First-principles data

oxygen vacancy with 2 nearby Hf replaced by 2 La, near the interface of monoclinic HfO2(001) with amorphous SiO2, within monoclinic HfO2, 0.2 Å away from interface no. 1 / r2SCAN (remark: one site in one model; a metastable level in HSE06; the same calculation in HSE06 missed its lab check) / Fermi level above the monoclinic HfO2 VBM at which charge states -1 and -2 have equal formation energy 2.72 eV